Calculated properties

Calculations on SrCaAuSb [F-43m] (uniaxial strain ε = -0.75% along [100]) with PBEsol yield an energy relative to the unstrained cell of 0.276 meV/atom and a uniaxial stress, positive in tension of -0.435 GPa.
Calculations on ScInSe2 [P63/mmc] (+2% biaxial strain in the (0001) plane) with r2SCAN+rVV10 yield an energy relative to the unstrained cell of 5.675 meV/atom and a mean in-plane stress, positive in tension of 1.768 GPa.
With r2SCAN, we obtain for B2PAs [I-42d] (+1.6% biaxial strain in the (100) plane, other dimensions held) an energy relative to the unstrained cell of 7.562 meV/atom and a mean in-plane stress, positive in tension of 5.950 GPa.
With r2SCAN, we obtain for Sr2Au3Ge [R-3m] (+1.5% biaxial strain in the (0001) plane) (remark: doubtful) an energy relative to the unstrained cell of 3.788 meV/atom.
Calculations on antiperovskite Ca3SnO [Pm-3m] (uniaxial strain ε = -1.5% along [111]) with r2SCAN yield an energy relative to the unstrained cell of 2.055 meV/atom and a uniaxial stress, positive in tension of -1.979 GPa.
With PET-MAD-S 1.6+D3(BJ) (machine-learned potential), we obtain for ordered RbCl0.25Br0.75 [Pm-3m] (+2.4% strain along [110], no Poisson relaxation) an energy relative to the unstrained cell of 1.695 meV/atom and a uniaxial stress, positive in tension of 0.564 GPa.
Calculations on CaMgS2 [P4/mmm] (+3.6% (001) biaxial strain, out-of-plane dimension fixed) with PBEsol yield an energy relative to the unstrained cell of 24.75 meV/atom and a mean in-plane stress, positive in tension of 4.967 GPa.
Calculations on Rb3RhH6 [Fm-3m] (uniaxial strain ε = -1.6% along [110]) with WC yield an energy relative to the unstrained cell of 0.429 meV/atom and a uniaxial stress, positive in tension of -0.583 GPa.
With PET-OMat-S (machine-learned potential), we obtain for Sc2CH2 [P-3m1] (+1% biaxial strain in the (0001) plane) an energy relative to the unstrained cell of 1.654 meV/atom and a mean in-plane stress, positive in tension of 2.440 GPa.
Calculations on B1 PbS (+1% (111) biaxial strain) with WC yield an energy relative to the unstrained cell of 1.333 meV/atom and a mean in-plane stress, positive in tension of 0.821 GPa.
Calculations on Ga4NP2As [Cm] (+2.4% biaxial strain in the (001) plane) with r2SCAN yield an energy relative to the unstrained cell of 11.49 meV/atom and a mean in-plane stress, positive in tension of 4.094 GPa.
Calculations on ordered InTe0.5S0.5 [Pmn21] (uniaxial strain ε = +2% along [001]) with PBEsol (remark: doubtful: it relaxed to a cell whose proportions differ from the given one's by over 8%) yield an energy relative to the unstrained cell of 2.480 meV/atom and a uniaxial stress, positive in tension of 1.436 GPa.
With LDA, we obtain for Mg3N2 [P63/mmc] (-2.25% biaxial strain in the (0001) plane, other dimensions held) an energy relative to the unstrained cell of 14.13 meV/atom and a mean in-plane stress, positive in tension of -8.371 GPa.
Calculations on ordered Si0.5Sn0.5 [P63mc] (-0.5% (0001) biaxial strain) with LDA yield an energy relative to the unstrained cell of 0.668 meV/atom and a mean in-plane stress, positive in tension of -0.824 GPa.
Calculations on Rb2ZrCl2I4 [C2/m] (+0.5% (001) biaxial strain) with PBEsol yield an energy relative to the unstrained cell of 0.163 meV/atom and a mean in-plane stress, positive in tension of 0.140 GPa.
Calculations on rhombohedral MoS2 (+3% strain along [11-20], no Poisson relaxation) with BEEF-vdW yield an energy relative to the unstrained cell of 9.485 meV/atom and a uniaxial stress, positive in tension of 5.251 GPa.
With PET-OMAD-S (machine-learned potential), we obtain for Cs2ZrCl6 [P-3m1] (+0.5% uniaxial strain along [1-100]) an energy relative to the unstrained cell of 0.056 meV/atom and a uniaxial stress, positive in tension of 0.119 GPa.
Calculations on AgNCO [Cmcm] (-2% (100) biaxial strain) with LDA (remark: doubtful: it relaxed to a cell whose proportions differ from the given one's by over 8%) yield an energy relative to the unstrained cell of 1.533 meV/atom and a mean in-plane stress, positive in tension of -0.842 GPa.
With MEAM (force field), we obtain for Si5C [I-4m2] (+0.75% biaxial strain in the (001) plane) an energy relative to the unstrained cell of 1.065 meV/atom and a mean in-plane stress, positive in tension of 1.353 GPa.
Calculations on BeO [P42/mnm] (+3% uniaxial strain along [100]) with MACE-MPA-0+D3(BJ) (machine-learned potential) yield an energy relative to the unstrained cell of 5.570 meV/atom and a uniaxial stress, positive in tension of 8.357 GPa.
Calculations on In2Ga3NAs4 [R3m] (+3% (0001) biaxial strain, out-of-plane dimension fixed) with r2SCAN yield an energy relative to the unstrained cell of 20.72 meV/atom and a mean in-plane stress, positive in tension of 4.627 GPa.
Calculations on Sc2FeRuIn2 [Amm2] (uniaxial strain ε = +2.4% along [100]) with PBEsol yield an energy relative to the unstrained cell of 4.969 meV/atom and a uniaxial stress, positive in tension of 3.816 GPa.
Calculations on GaAl2N3 [Imm2] (-1% (001) biaxial strain) with PBEsol yield an energy relative to the unstrained cell of 1.910 meV/atom and a mean in-plane stress, positive in tension of -2.792 GPa.
With CHGNet 0.3.0 (machine-learned potential), we obtain for CsCl-type FeSi (+2% (110) biaxial strain) an energy relative to the unstrained cell of 5.227 meV/atom and a mean in-plane stress, positive in tension of 3.244 GPa.
With PET-MAD-S 1.6 (machine-learned potential), we obtain for alpha-PbO2-type GeO2 (sheared by +3% between the [010] and [100] axes) an energy relative to the unstrained cell of 4.429 meV/atom and a shear stress of 5.155 GPa.
Calculations on Ta3NbCo4Ge4 [P-43m] (uniaxial strain ε = -0.5% along [110]) with r2SCAN+rVV10 yield an energy relative to the unstrained cell of 0.345 meV/atom and a uniaxial stress, positive in tension of -1.472 GPa.
Calculations on ThOsH6 [R-3m] (+3% (10-10) biaxial strain) with MS-B86bl yield an energy relative to the unstrained cell of 8.855 meV/atom and a mean in-plane stress, positive in tension of 5.524 GPa.
Calculations on TiNi2 [Fd-3m] (uniaxial strain ε = +1.6% along [001]) with PET-OMAD-S (machine-learned potential) yield an energy relative to the unstrained cell of 1.642 meV/atom and a uniaxial stress, positive in tension of 2.760 GPa.
With PBEsol, we obtain for monoclinic Ba2BiSbO6 (uniaxial strain ε = +3% along [100]) an energy relative to the unstrained cell of 6.653 meV/atom and a uniaxial stress, positive in tension of 4.509 GPa.
With PBEsol, we obtain for Be3Zn3S5Se [P3m1] (-1% (0001) biaxial strain) an energy relative to the unstrained cell of 1.849 meV/atom and a mean in-plane stress, positive in tension of -1.752 GPa.
Calculations on Cs2Sr2PBi [P4mm] (+3% biaxial strain in the (100) plane, other dimensions held) with mBEEF yield an energy relative to the unstrained cell of 8.948 meV/atom and a mean in-plane stress, positive in tension of 1.060 GPa.
With PET-MAD-S 1.6 (machine-learned potential), we obtain for ZrTiO4 [C2] (-3% biaxial strain in the (001) plane) an energy relative to the unstrained cell of 14.90 meV/atom and a mean in-plane stress, positive in tension of -5.397 GPa.